Calculated properties

Mo2FeBe3 [P63/mmc] | r2SCAN | theoretical density 6.93 g/cm^3 | formation energy ΔEcp relative to the most competing phases 65 meV atom⁻¹ | cohesive energy per atom 4.74 eV atom⁻¹ | density of states at the Fermi level 0.40 per eV per atom
Fe1 Na2 Nb1 O6 [R3, No. 146] | PBE | theoretical density 3.92 g/cm^3 | formation energy ΔEcp relative to the most competing phases 46 meV atom⁻¹ | cohesive energy per atom 5.17 eV atom⁻¹
Mn1 O6 Ru1 Sr2 [P4/mcc, No. 124] | r²SCAN+U | theoretical density 5.89 g/cm^3 | formation energy ΔEcp relative to the most competing phases 23 meV atom⁻¹ | density of states at the Fermi level 0.09 per eV per atom
I8 Li6 Pd1 [Fm3̄m, No. 225] | r2SCAN | theoretical density 4.50 g/cm^3 | formation energy ΔEcp relative to the most competing phases 48 meV atom⁻¹ | cohesive energy per atom 2.70 eV atom⁻¹